DFT results

compound  space group  theory  result  expt.
potassium selenocyanate  P21/c, monoclinic  r2SCAN, of the electrons alone, at long wavelengths  birefringence magnitude 0.187; n 1.674  -
CsAu3Se2  P-3m1, trigonal  r2SCAN, of the electrons alone, at long wavelengths  birefringence magnitude 0.313; n 2.464  -
lithium chlorite  P42/ncm, tetragonal  r2SCAN, of the electrons alone  birefringence magnitude 0.049; n 1.606  -
USb2O6  C2/m, monoclinic  r2SCAN, of the electrons alone, at long wavelengths  birefringence magnitude 0.249; n 2.293  -
beryllium titanate  Cmcm, orthorhombic  HSE06, of the electrons alone, at long wavelengths  birefringence magnitude 0.342; n 2.151  -
BaPb2I6  P-62m  r2SCAN, of the electrons alone  birefringence magnitude 0.113; n 2.579  -
antimony telluroiodide  Pnma, orthorhombic  r2SCAN, of the electrons alone, at long wavelengths  birefringence magnitude 0.813; n 3.347  -
smithsonite (ZnCO3)  R-3c  HSE06, of the electrons alone, at long wavelengths  birefringence magnitude 0.208; n 1.754  size of the birefringence = 0.228 (smithsonite, at 589 nm), refractive index = 1.7
Na2PdSe2  Cmc21, orthorhombic  r2SCAN, of the electrons alone  birefringence magnitude 1.062  -
barium metavanadate  C2/m, monoclinic  r2SCAN, of the electrons alone  birefringence magnitude 0.273; n 2.217  -
RaHfS3  I4/mcm, tetragonal  r2SCAN, of the electrons alone, at long wavelengths  birefringence magnitude 0.017; n 2.787  -
YAgS2  I41md  r2SCAN, of the electrons alone, at long wavelengths  birefringence magnitude 0.130; n 2.634  -
CaMg2Bi2  P-3m1, trigonal  r2SCAN, of the electrons alone  birefringence magnitude 0.079; n 3.280  -
hafnium tetrachloride  P2/c, monoclinic  r2SCAN, of the electrons alone, at long wavelengths  birefringence magnitude 0.107; n 1.781  -
sodium thiocyanate  R3m, rhombohedral  HSE06, of the electrons alone, at long wavelengths  birefringence magnitude 0.360; n 1.587  -
sodium hexafluoroscandate  P21/c, monoclinic  r2SCAN, of the electrons alone, at long wavelengths  birefringence magnitude 0.008; n 1.413  refractive index = 1.368 (β, at 589 nm, in the basal plane)
BiSbTeS2  R-3m, rhombohedral  r2SCAN, of the electrons alone, at long wavelengths  birefringence magnitude 1.244; n 4.109  -
SnICl  Pca21, orthorhombic  r2SCAN, of the electrons alone, at long wavelengths  birefringence magnitude 0.155; n 2.377  -
potassium metaborate  R-3m, rhombohedral  HSE06, of the electrons alone, at long wavelengths  birefringence magnitude 0.120; n 1.381  KBO2 (hexagonal, R-3c): refractive index = 1.526 (at 589 nm, in the basal plane)
ZrOF2·3H2O  Cmcm  r2SCAN, of the electrons alone, at long wavelengths  birefringence magnitude 0.288; n 1.622  -
SrS4O13  C2/c, monoclinic  r2SCAN, of the electrons alone, at long wavelengths  birefringence magnitude 0.061; n 1.532  -
vanadium pentoxide  C2/c, monoclinic  r2SCAN, of the electrons alone, at long wavelengths  birefringence magnitude 0.592; n 2.811  V2O5 (Pmmn): refractive index = 2.42
demicheleite-(Cl) (bismuth sulfochloride)  Pnma, orthorhombic  r2SCAN, of the electrons alone  birefringence magnitude 0.454; n 2.591  -
tetragonal lead tin fluoride  P4/nmm, tetragonal  HSE06, of the electrons alone, at long wavelengths  birefringence magnitude 0.058; n 1.801  -